Simulation summary

| Compound | Symmetry | Method | Remark | ΔE_mix vs. Imm2 SrPbHf₂O₆ and Imm2 SrPbHf₂S₆ [meV atom⁻¹] |
|---|---|---|---|---|
| SrPbHf2S4O2 | Imm2 | DFT-PBEsol | doubtful: the cell and its end members may not have kept one structure | 7.393 |